Simulation summary

K5YbMo4O16 in C2/c by r²SCAN -> E_VBM − E_VBM(opposite spin) 0.24 eV, energy of the other spin channel's band edge above the conduction band minimum 3.14 eV